First-principles data

harmonic transition-state theory on r²SCAN+rVV10//rev-vdW-DF2 predicts that the reaction IrCp(CO)2* → Ir(cyclo[CCHCHCHCH])(CO)2* + H* on Ir(111) precovered with 5.6 CO per nm² (slab area 1.61 × 10⁻¹⁴ cm² per cell) (remark: the same calculation in rev-vdW-DF2 missed its lab check on clean surfaces' barriers; an adsorbate's ring lies on the surface, and has nearly left its metal; may be too fast, as any rise to the separated fragments isn't counted) has a log10 of the forward rate constant in s⁻¹ (200 °C) of 8.5, a log10 of the forward rate constant in s⁻¹ (300 °C) of 9.4 and a log10 of the forward rate constant in s⁻¹ (400 °C) of 10.1.